Computed values

r2SCAN run on Ca3N2 [R-3c] finished: shear modulus = 41 GPa, Young's modulus = 105 GPa
r²SCAN+rVV10 run on Bi2Fe3O7 [P21, No. 4] finished: shear modulus = 37 GPa, Young's modulus = 93 GPa
r2SCAN run on TaNb3Mn8Sn4 [Pm-3m, No. 221] finished: shear modulus = 48 GPa, Young's modulus = 126 GPa
r2SCAN run on Mn3Co4Ge [I4/mmm, No. 139] finished: shear modulus = 116 GPa, Young's modulus = 293 GPa
r2SCAN run on BaSm2MnHPO2F2 [R3m] finished: shear modulus = 40 GPa, Young's modulus = 103 GPa
r2SCAN run on MoB2O6 [Cm, No. 8] finished: shear modulus = 13 GPa, Young's modulus = 32 GPa
r²SCAN+U run on LiYCu2O4 [I4/mmm, No. 139] finished: shear modulus = 68 GPa, Young's modulus = 178 GPa
PBEsol run on Ti3Fe4Ge6 [P21/m] finished: shear modulus = 56 GPa, Young's modulus = 149 GPa
r2SCAN run on CaLaNi10 [P6/mmm, No. 191] finished: shear modulus = 67 GPa, Young's modulus = 173 GPa
r2SCAN run on Fe3Pt4 [R3, No. 146] finished: shear modulus = 65 GPa, Young's modulus = 177 GPa
r²SCAN+rVV10 run on W3Se5S5 [P1] finished: shear modulus = 17 GPa, Young's modulus = 43 GPa
r2SCAN run on Li14Rh3Be2H11 [I4mm, No. 107] finished: shear modulus = 37 GPa, Young's modulus = 89 GPa
r²SCAN+rVV10 run on AgSbTe [P-1, No. 2] finished: shear modulus = 11 GPa, Young's modulus = 29 GPa
r2SCAN run on Cr4CH3 [R-3m, No. 166] finished: shear modulus = 114 GPa, Young's modulus = 258 GPa
r²SCAN+rVV10 run on SrGa2Sb2 [P63/mmc, No. 194] finished: shear modulus = 31 GPa, Young's modulus = 78 GPa
r2SCAN run on CuAlS2 [Pmc21] finished: shear modulus = 37 GPa, Young's modulus = 98 GPa
r2SCAN run on Cs2Hg2S3 [Amm2] finished: shear modulus = 5 GPa, Young's modulus = 13 GPa
r2SCAN run on ScTh3P2O3N [P21/m, No. 11] finished: shear modulus = 78 GPa, Young's modulus = 197 GPa
r²SCAN+rVV10 run on Rb5Li5CdMn4Se10 [Cm, No. 8] finished: shear modulus = 16 GPa, Young's modulus = 41 GPa
r²SCAN+U run on CrWF6 [P21/m, No. 11] finished: shear modulus = 26 GPa, Young's modulus = 63 GPa
r2SCAN run on HfMn2B4 [Immm, No. 71] finished: shear modulus = 203 GPa, Young's modulus = 467 GPa
r2SCAN run on ScZrPt6 [R-3m, No. 166] finished: shear modulus = 105 GPa, Young's modulus = 273 GPa
r²SCAN+U run on LaTi15O24 [R-3, No. 148] finished: shear modulus = 68 GPa, Young's modulus = 183 GPa
PBEsol run on Hf4VC3As2 [P-3m1] finished: shear modulus = 137 GPa, Young's modulus = 334 GPa
PBEsol run on PtGaAl [F-43m, No. 216] finished: shear modulus = 32 GPa, Young's modulus = 89 GPa
r2SCAN run on Th4CoPd14In [C2/m, No. 12] finished: shear modulus = 49 GPa, Young's modulus = 131 GPa
r²SCAN+rVV10 run on RuPS3 [C2/m, No. 12] finished: shear modulus = 26 GPa, Young's modulus = 66 GPa
r2SCAN run on Mn2Pd3S6 [Pmma, No. 51] finished: shear modulus = 20 GPa, Young's modulus = 52 GPa
r2SCAN run on MnFe5 [P63mc, No. 186] finished: shear modulus = 52 GPa, Young's modulus = 131 GPa
r²SCAN+rVV10 run on Sr2SeI2 [R-3m] finished: shear modulus = 11 GPa, Young's modulus = 27 GPa
r²SCAN+U run on MnReF6 [P2/c, No. 13] finished: shear modulus = 19 GPa, Young's modulus = 43 GPa
r2SCAN run on YCoSi [P4/nmm, No. 129] finished: shear modulus = 61 GPa, Young's modulus = 152 GPa